Calculated properties

Formula	Case	Theory	Remark	Result
amorphous oxide of In and Zn in the atomic ratio 5:1	In atom (with a share of the trapped electrons; neighbours O at 2.20, 2.24, 2.25 and 2.26 Å; nearest metal In at 2.98 Å; 2.81 Å from the defect) at interstitial H (charge -1; as a hydroxyl; nearest metals Zn at 2.5 Å, Zn at 2.7 Å, In at 2.8 Å, In at 2.8 Å and In at 2.9 Å)	HSE06 on r2SCAN geometries	such values missed their lab check, which had only other elements; a learned potential made the glass; it may ionize in a larger cell; metals trap two of the electrons, and in HSE06 such forms are almost never as stable as charge +1	¹¹⁵In NMR quadrupolar coupling parameter C_Q 127 MHz; EFG asymmetry parameter η 0.80
non-crystalline In–Ga–Zn oxide with [In]:[Ga]:[Zn] = 3:1:1	In atom (bonded to 6 O; 3.47 Å from the defect) at an O vacancy (charge 0; the missing O was bonded to 1 In and 2 Ga; nearest metals In at 1.4 Å, Ga at 1.8 Å, Ga at 2.3 Å, In at 3.5 Å and In at 3.5 Å)	HSE06 on r2SCAN geometries	such values missed their lab check, which had only other elements; a learned potential made the glass; it may ionize in a larger cell	¹¹⁵In NMR quadrupolar coupling parameter C_Q 128 MHz
amorphous In-Zn oxide (In:Zn = 2:1)	In atom (bonded to 6 O; 3.34 Å from the defect) at an O vacancy (charge 0; the missing O was bonded to 4 In; nearest metals In at 2.0 Å, In at 2.0 Å, In at 2.5 Å, In at 2.6 Å and In at 3.3 Å)	LAK on r2SCAN geometries	such values missed their lab check, which had only other elements; a learned potential made the glass; it may ionize in a larger cell; includes a lasting rearrangement of the glass	¹¹⁵In NMR quadrupolar coupling parameter C_Q 199 MHz